Simulation summary

Crystal  Symmetry  Case  Method  Remark  Result
Ti2Sn6S2AsSe13  Cm  -  DFT (LDA)  -  N(E) within ~0.4 eV of E_F 0.343 states/eV per atom
Ge4P5N3  R3  -  WC  doubtful: it includes the strain energy of another functional's geometry  mixing energy relative to GeN2 and GeP2 in the Pa-3 structure 139.6 meV atom⁻¹
TiSnS3Se  Cm  2D sheet, 2-layer stack  DFT (LDA)  doubtful  workfunction 6.47 eV
Si7C  I-42m  (100) surface, 12.9 Å film  HISS  -  theoretical band gap 0.60 eV
TiSn4S5Se5  -  2D sheet  DFT-r2SCAN  doubtful  electron affinity (EA) 5.71 eV
Ti8SiC3  R-3m  Zr substituting for Ti (3-fold site), 1 in 16  DFT-r2SCAN  -  substitution energy E_sub -0.43 eV
Pb3SnSe3Te(110) surface  P4mm  d_slab = 6.3 Å  DFT-HSE06  -  theoretical smallest direct gap 1.169 eV
LaNiAl  P21/c  Ga substituting for Al, 1 in 8  PET-OMAD-S (machine-learned potential)  -  substitution energy E_sub -0.31 eV